DFT results

formula	case	functional	remark	mean Born effective charge of La [e]	mean Born effective charge of Hf [e]	mean Born effective charge of Zr [e]	mean Born effective charge of P [e]	mean Born effective charge of O [e]
Hf<sub>0.5</sub>Zr<sub>0.5</sub>O<sub>2</sub>, tetragonal, S.G. P42/nmc, cation sites 3.12% La and 3.12% P	stress-free, Hf<sub>15</sub>Zr<sub>15</sub>LaPO<sub>64</sub> SQS supercell, one configuration	r2SCAN+rVV10	the tetragonal cell is distorted, and is tetragonal only on average	4.21	5.30	5.37	4.08	-2.63